- lithium holmium sulfide (LiHoS₂) in R3̄m, #166: r2SCAN+rVV10 ΔE_f -2.15 eV/atom
- sodium calcium thulium sulfide (NaCaTmS₃) in C2/m, #12, temperature: 300: r2SCAN+rVV10 lattice thermal conductivity κ_L in the c direction at 300 K from the phonon BTE with the r2SCAN functional 3.65 W/(m K)
- ZnBe4Te5 in I-4m2, temperature: 300: r2SCAN+rVV10 lattice thermal conductivity κ_L in the c direction at 300 K from the phonon BTE with the r2SCAN functional 15.15 W/(m K)
- SmNiZn₂ intermetallic in Cmcm, #63: r2SCAN ρ 8.19 g cm⁻³, energy relative to the most stable decomposition products -9 meV per atom, density of states at the Fermi level 0.45 per eV per atom
- MgBi2 in Cmcm: r2SCAN+rVV10 net spin moment 0.00 μB/atom
- VO(PO4) in C2: r2SCAN+U shear elastic modulus 52 GPa, Young's modulus E 116 GPa
- Mg2CdZn2S5 in I-4m2: HSE06 ΔE_f -1.16 eV/atom
- aluminum iridium oxide (AlIr₂O₆) in Pnnm, #58: r2SCAN ΔE_f -1.54 eV/atom
- Y₅Ni₂Rh₃ intermetallic in R3̄m, #166: r2SCAN average volume per atom 19.7 Å³/atom
- Zn₂GaPS₂ in Cmc2₁, #36: r2SCAN shear elastic modulus 41 GPa, Young's modulus E 104 GPa
- hafnium oxide (Hf₈O₁₅) in Imm2, #44: r2SCAN with independent particles and G0W0's gap, where absorption reaches 1 per μm (remark: by direct transitions alone, 0.04 eV above the indirect gap) E(α = 1 μm⁻¹) 2.80 eV
- lutetium hafnium sulfide (Lu₂HfS₅) in C2/m, #12, temperature: 300: Boltzmann equation in PET-MAD, on a structure that the potential relaxed and DFT didn't κ_C/(κ_P + κ_C) at 300 K (phonon BTE, ML potential) 4.00 %, Λ_50 at 300 K (phonon BTE, MLIP) 30.8 nm, κ_ph(300 K) along a from Boltzmann transport with a machine-learned force field 3.70 W/(m K), κ_ph,b (300 K, MLIP + BTE) 6.45 W/(m K), c-axis lattice thermal conductivity at 300 K from the Boltzmann transport equation with a machine-learned potential 1.72 W/(m K)
- GeTe₂Se₂S₆O₁₈F₆ in P1̄, #2: HSE06+D3 average volume per atom 16.5 Å³/atom
- Ra₆IrPt intermetallic in R3, #146: linear response in r2SCAN λ_ep (r2SCAN) 0.18
- Y4GaS3 in R-3m, (01-15) surface: PBEsol surface energy γ 0.97 J m-2
- Hf₆Al₇ intermetallic in R3̄m, #166, (202̄5) facet: r2SCAN surface energy γ 1.93 J m-2